First-principles data

At the DD-PBE0 on HSE06 geometries level, a complex of a S atom occupying a N lattice site and an O atom occupying a N lattice site in wurtzite AlN [P6₃mc, no. 186] (charge +1, spin 1/2, about C1 symmetry, nucleus: Al with 4 N at 1.88 to 1.91 Å, 3.25 Å from the atom with the most spin) (remark: this charge is never the stable one; the isotropic part lacks core polarization) shows an a_iso(²⁷Al) of 29.0 MHz and a ²⁷Al anisotropic hyperfine constant b (A∥ = a + 2b) of 1.51 MHz.

According to DD-PBE0 on HSE06 geometries, F on O's site next to Zn on Al's site in alpha-Al2O3 [R-3c] (charge -1, spin 1/2, about C1 symmetry, nucleus: Al with 5 O at 1.81 to 2.02 Å and 1 F at 2.10 Å, 2.84 Å from the atom with the most spin) (remark: this charge is never the stable one; the isotropic part lacks core polarization) has an a_iso(²⁷Al) of 53.1 MHz and a ²⁷Al anisotropic hyperfine constant b (A∥ = a + 2b) of 4.03 MHz.